The reaction EtSH → SEt* + H* (by S-H scission, opening one of the surface's Si-O bonds; EtSH = ethanethiol) on methylated amorphous SiO₂ with 2.8 Si-CH₃/nm² and 1.4 OH/nm² (model of SiOCH) (1.45 nm² supercell) was studied in ωB97M-V//r2SCAN+rVV10 with a CCSD(T) cluster correction (remark: not checked against measurements; one patch of a glass that a learned potential made; the slab may have a lower form), where its energy of the adsorbed products relative to the separated reactants equals -0.32 eV. wurtzite Al₀.₆₇Sc₀.₃₃N co-doped with Ca on 2.08% of cation sites and O on 2.08% of anion sites (fully relaxed, single Al₃₁Sc₁₆CaN₄₇O SQS) was studied in r2SCAN+rVV10, where its effective coordination number around N equals 3.8, its average bond length of N equals 1.949 Å, its effective coordination number around O equals 3.3 and its average bond length of O equals 1.981 Å. Within r2SCAN-D4//ωB97X-D3(BJ), the loss of H₂O from GaH₂(OH₂) to give GaH₂ in the gas phase (remark: not checked against measurements) is found to have a BDE(0 K) of 0.43 eV. grain-boundary Al in fcc Cu (Σ19 symmetric tilt, (331) plane, [1-10] axis) (solute at the Cu site with the most free volume, 1 atom per 1.11 nm²) was studied in DFT (r2SCAN) (remark: this method missed its lab check), where its solute segregation energy, referenced to a substitutional site in bulk Cu (negative values favour segregation) equals 0.00 eV. Within r2SCAN ΔSCF on HSE06 geometries, an O atom (bonded to 1 Si at 1.66 Å and 2 Ga at 1.97 to 2.29 Å; 1.1 Å into the β-Ga2O3 from the interface) in a stack of amorphous SiO₂ on the (-201) surface of β-Ga₂O₃ (remark: atoms' shifts narrowly missed their lab check; one small model of the interface) is found to have an O 1s XPS chemical shift from the mean line in the interior of the β-Ga₂O₃ layer of 0.11 eV. gaseous AlCl2(NiPr2) (name: dichloro(diisopropylamido)aluminium) was studied in ωB97M-V//ωB97X-D3(BJ) (remark: not checked against measurements), where its adiabatic ionization energy equals 7.83 eV, its adiabatic electron affinity (EA_a) equals 0.58 eV and its vertical electron detachment energy of the anion equals 1.77 eV. Within transition-state theory on r2SCAN+rVV10 (no better than guessing on published processes), the initial uptake of tetrakis(ethylmethylamido)hafnium after the inhibitor acetic acid (100 Pa; a full layer wherever it stays) on clean Cu(111) vs. amorphous SiO₂ with 4.1 OH/nm² (precursor gas at 10 Pa) (remark: this method missed its lab check on sticking probabilities; first steps on ideal surfaces, not a film's selectivity; one patch of a glass that a learned potential made; the slab has a lower form; this approach missed its lab check on selectivity; uptake on Cu(111) is rough; uptake on SiO2 is rough) is found to have a decadic logarithm of the uptake rate ratio r(Cu(111))/r(SiO₂) at 150 °C of -21.5 and a decadic logarithm of the uptake rate ratio r(Cu(111))/r(SiO₂) at 250 °C of -16.7. Within PBEsol at r2SCAN's lattice, interstitial N in diamond cubic Si [Fd-3m] (charge 0, Cs symmetry) is found to have an average N–Si bond length (3 bonds of the defect N, 64-site supercell, single k-point) of 1.759 Å. An O atom (of a hydroxyl; neighbours In at 2.11 Å (which has 4 O), In at 2.13 Å (5 O); H at 0.964 Å; 0.96 Å from the defect) at an O vacancy holding two H (charge +2; as one H on metal and a hydroxyl; the missing O was bonded to 2 In and 2 Zn; nearest metals In at 2.0 Å, In at 2.2 Å, Zn at 2.2 Å, Zn at 2.3 Å and Ga at 3.4 Å) in amorphous InGaZnO4 of low density (5.24 g/cm³) was studied in LAK ΔSCF on r2SCAN geometries (remark: a learned potential made the glass; without the cell's charged background, about 0.2 eV higher per unit of positive charge), where its EB(O 1s) − ⟨EB(O 1s, defect-free film)⟩ equals 1.61 eV. Within r2SCAN+rVV10, a free-standing (-201) film of 6 cation layers cut from β (C2/m) Ga2O3 (indexed on a 12.2 × 3.0 × 5.8 Å cell, at +2% biaxial strain, bare) (remark: not checked against measurements) is found to have an effective coordination number (ECN) in cation layer 1 from the surface, top and bottom averaged of 4.7, an effective coordination number (ECN) in cation layer 2 from the surface, top and bottom averaged of 4.7 and an effective coordination number (ECN) in cation layer 3 from the surface, top and bottom averaged of 4.9. the reaction WCp2* + O* → W(Cp)* + cyclo[CH(O)CHCHCHCH]* on W(110) was studied in harmonic transition-state theory on optB88-vdW//rev-vdW-DF2 (remark: the same calculation in rev-vdW-DF2 missed its lab check on barriers; the saddle is only one stage's, and another may be higher; DFT didn't follow the whole path), where its log10 of the forward rate constant in s⁻¹ at 200 °C, per site at unit coverages equals -11.4, its log10 of the forward rate constant in s⁻¹ at 300 °C, per site at unit coverages equals -7.2, its log10 of the forward rate constant in s⁻¹ at 400 °C, per site at unit coverages equals -4.3 and its log10 kb (s⁻¹ per site, unit coverages) at 300 °C equals 6.9. An O atom (neighbours Ga at 1.90 Å (which has 4 O), Ga at 1.92 Å (4 O), Zn at 2.01 Å (4 O); 2.64 Å from the defect) at an O vacancy (charge +1; the missing O was bonded to 3 Ga; nearest metals Ga at 1.7 Å, Ga at 1.7 Å, Ga at 1.9 Å, Ga at 3.2 Å and Zn at 3.3 Å) in amorphous Ga-Zn oxide (Ga:Zn = 5:1) was studied in HSE06 on r2SCAN geometries (remark: not checked against measurements; a learned potential made the glass; this form is never the stable one in HSE06), where its isotropic hyperfine interaction constant of the ¹⁷O nucleus equals -187 MHz, its smallest-magnitude principal value of the ¹⁷O hyperfine tensor equals -170 MHz, its ¹⁷O hyperfine principal value (intermediate in magnitude) equals -171 MHz and its oxygen-17 principal hyperfine parameter A of largest magnitude equals -219 MHz. the reaction CHCCH* → CHC* + CH* on Al-terminated RuAl(100) was studied in rev-vdW-DF2 (remark: this method missed its lab check), where its Ea from the adsorbed reactant equals 1.41 eV. Within DFT (r2SCAN), Ba-site Sr (SrBa) in rhombohedral BaO₃Ti is found to have a net atomic charge of Sr from Bader analysis, defect charge state 0 of 1.64 e. Within DD-PBE0 on HSE06 geometries, a Si self-interstitial (Siᵢ) in zinc-blende GeSi [F-43m, No. 216] (an ordered alloy, charge -1, spin 1/2, about C1 symmetry, nucleus: Ge with 2 Ge at 2.39 to 2.59 Å and 2 Si at 2.53 to 2.55 Å, part of the defect and with the most spin) (remark: the state is in doubt; probably depends on the cell's size; the isotropic part lacks core polarization) is found to have an isotropic component of the germanium-73 hyperfine tensor of 1.51 MHz and a b(⁷³Ge) (hyperfine tensor with A∥ = a + 2b) of -7.22 MHz. the surface reaction CH₂NH₂* → CHNH₂* + H* on the Si-terminated PtSi(011) surface (axes b < a < c) was studied in RPBE//rev-vdW-DF2 (remark: not checked against measurements), where its surface reaction energy ΔE, each adsorbate in its own cell equals 0.14 eV.